Computed values

compound; method; remark; DC dielectric constant
a-Si-Al-Zr-O-N (cation ratio Si:Al:Zr = 58:30:12, N/(N+O) = 0.35); r²SCAN; a learned potential made the glass; 9.28
amorphous P5Se55S40; r²SCAN; a learned potential made the glass; 6.93
a-Zr-O-N (N/(N+O) = 0.06); r²SCAN; a learned potential made the glass; 24.6
a-Ge–Sb–Se (6 at.% Ge, 17 at.% Sb and 77 at.% Se); r²SCAN; a learned potential made the glass; 15.4